Calculated properties

Compound, Space group, System, Functional, Remark, N(E) within ~0.4 eV of EF [states/eV per atom]
monoclinic Au, "C2/m, monoclinic", "point defect Pt(Au) (site 2 of 2), 1 in 27", r2SCAN, doubtful, 0.240